DFT results

With r2SCAN, we obtain for monoclinic Sn2BiSbSe5(010) surface [Cm] (film thickness 11.7 Å) an IP of 4.7 eV.

Calculations on Zn on the Ca site (Zn_Ca) in titanite-type CaGe2O5 [C2/c] (substituted fraction x = 1/4) with HSE06 yield a lattice parameter along the a axis of 6.484 angstrom, a unit-cell parameter b of 8.734 angstrom, a unit cell dimension c of 6.919 angstrom, a mean dopant–neighbour distance over the 7 closest atoms of 2.367 angstrom and an atomic volume change ΔΩ/Ω_0 of -2.181 %.

With WC, we obtain for NbV5 [P2/m] an electronic DOS in a window of about ±0.4 eV centered on the Fermi energy of 1.564 states/eV per atom.

Calculations on trigonal ZrNb2CN2(10-10) surface [P-3m1] (film thickness 10.9 Å) with PET-OMat-S (machine-learned potential) yield a surface energy γ of 2.1 J m-2.

With PBEsol, we obtain for a neutral Nb antisite on the Al site (Nb_Al) (site 6 of 6) in monoclinic ordered Ta0.25Nb0.75Al3 [P2/m] (32-site supercell) an electronic DOS in a window of about ±0.4 eV centered on the Fermi energy of 0.266 states/eV per atom.

With PBEsol, we obtain for Se on the Te site (Se_Te) in stannite Cu2CdSiTe4 [I-42m] (substituted fraction x = 1/16) a ΔE_sub of -0.3 eV.

Calculations on orthorhombic SrCa2Te3(001) surface [Immm] (film thickness 20.4 Å) with r2SCAN yield an IP of 4.6 eV.

Calculations on a neutral S vacancy (site 1 of 2) in K2PdS2 [Cmc21] (30-atom cell, from the pure elements) with LDA (remark: doubtful: it includes the strain energy of another functional's geometry) yield an E_f of 2.9 eV.